With r2SCAN meta-GGA, we obtain for the (110) surface of half-Heusler ScNiSb (space group F-43m) (terminated by ScNiSb over ScNiSb) a surface energy γ of 1.51 J/m². With r2SCAN with HSE06 band edges, we obtain for Na incorporated on the Ga sublattice in GaAs (remark: further charges may be stable) a number of unpaired electrons (q = 0) of 0.00, a number of unpaired electrons (q = -1) of 1 and a number of unpaired electrons (q = -2) of 0.00.